First-principles data

Task: estimate the rev-vdW-DF2 result for an isolated sheet of boron monoarsenide [P-6m2] (2 layers) (remark: doubtful).
Answer: electron affinity χ 4.44 eV

Q: What does DFT-PBE give for a (111)-oriented film of rubidium sulphide (about 9 Å thick)?
A: The electron affinity χ is 1.17 eV.

Task: estimate the HSE06@PBE result for a sheet of SnPtS2Se2 [Pm] (1 layer) (remark: doubtful).
Answer: electron affinity χ 4.33 eV

Task: estimate the rev-vdW-DF2 result for an isolated sheet of tin(II) sulfate [Pnma] (2 layers).
Answer: electron affinity χ 4.45 eV

Task: estimate the DFT-PBEsol result for tetragonal hafnium dioxide (100) (3.6 Å film).
Answer: electron affinity χ 2.26 eV
In experiments on HfO2 (phase not stated), the electron affinity is 2.7 eV.

Q: What does HSE06@PBE give for CdZn₂Se₃ (10-10) [P6₃mc] (7.1 Å film)?
A: The electron affinity χ is 3.76 eV.

Q: What does DFT-PBEsol give for LuNiP (110) [F-43m] (4.1 Å film)?
A: The electron affinity χ is 3.17 eV.

Q: What does HSE06@PBE give for the (010) surface of SrSnO2 [P21/m] (6.6 Å film)?
A: The electron affinity χ is 1.59 eV.